Calculated properties

formula & space group & case & functional & remark & result \\
\hline
gallium phosphide & F$\bar{4}$3m & knocked-on phosphorus atom, single 39.1 eV recoil along [0.32 -0.48 1] in a 144-atom cell at 0 K, 4-fold Ga coordination, launched 26° from the vector to a bonded neighbour, initial line of flight passing 1.0 Å from the Ga atom 2.1 Å ahead & r²SCAN molecular dynamics & may be off, as a trajectory didn't conserve energy well & time to peak potential energy 189.1 fs; PKA displacement at the potential energy maximum 6.20 Å; closest approach between any two gallium atoms in the cell 2.09 Å; shortest Ga-P interatomic distance in the supercell during the trajectory 1.48 Å; closest approach between any two phosphorus atoms in the cell 1.66 Å \\
antimony telluride & - & knocked-on tellurium atom, tetradymite structure, 6 bonded Sb neighbours, 140-atom simulation cell, 0 K, lattice from r2SCAN+rVV10, PKA velocity along [0.07 -1 0.93 0.13], misaligned 47° from the nearest bond direction, straight-line closest approach 1.9 Å to the Te atom 4.0 Å downstream, single MD trajectory after a 13.1 eV recoil & r²SCAN molecular dynamics & - & time to peak potential energy 274.4 fs; PKA displacement at the potential energy maximum 3.53 Å; closest approach between any two antimony atoms in the cell 2.88 Å; shortest Sb-Te interatomic distance in the supercell during the trajectory 2.44 Å; closest approach between any two tellurium atoms in the cell 2.41 Å \\
silicon nitride & - & knocked-on silicon atom, β-Si$_3$N$_4$ type, single 106 eV recoil event from a site 4-fold coordinated by N, 182-atom simulation cell at 0 K, initial velocity tilted ≈3° from [0001] and 31° from head-on with a bonded atom, Si lying 2.9 Å along the initial line of flight and 0.1 Å off it & r²SCAN molecular dynamics & - & time to peak potential energy 61.9 fs; PKA displacement at the potential energy maximum 2.23 Å; closest approach between any two nitrogen atoms in the cell 1.03 Å; shortest N-Si interatomic distance in the supercell during the trajectory 1.13 Å; closest approach between any two silicon atoms in the cell 1.26 Å \\
disilicon dinitride oxide & - & knocked-on nitrogen atom, sinoite, lattice axes ordered c < b < a, site with 3 bonds to Si, 200-atom cell, 0 K, primary knock-on directed roughly 3° off [001], 63° from the nearest bond direction, line passing 0.2 Å from the N atom 4.8 Å ahead, single MD trajectory, recoil energy 61.6 eV & r²SCAN molecular dynamics & - & time to peak potential energy 69.9 fs; PKA displacement at the potential energy maximum 3.39 Å; closest approach between any two nitrogen atoms in the cell 1.20 Å; shortest N-O interatomic distance in the supercell during the trajectory 2.01 Å; shortest N-Si interatomic distance in the supercell during the trajectory 1.01 Å; closest approach between any two oxygen atoms in the cell 2.26 Å \\
aluminum arsenide & F$\bar{4}$3m & knocked-on arsenic atom, individual trajectory, 144-atom cell, T = 0 K, struck atom bound to 4 Al atoms and given 13.1 eV of kinetic energy, directed about 3° from [100] and 52° from the direction of a bonding partner, Al atom 4.3 Å forward along the recoil axis at a lateral offset of 1.9 Å & r²SCAN molecular dynamics & - & time to peak potential energy 240.6 fs; PKA displacement at the potential energy maximum 3.61 Å; closest approach between any two aluminum atoms in the cell 2.57 Å; shortest Al-As interatomic distance in the supercell during the trajectory 2.11 Å; closest approach between any two arsenic atoms in the cell 2.24 Å \\